DFT results

Compound	Symmetry	Method	Result
NiAs-type PdSb	-	DFT-PBE	density of states within about 0.2 eV of the Fermi level 0.476 states/eV per atom
CoFeMn₂	Pmmm	DFT (LDA)	lowest optical phonon at the zone centre (negative if imaginary) 137.7 cm⁻¹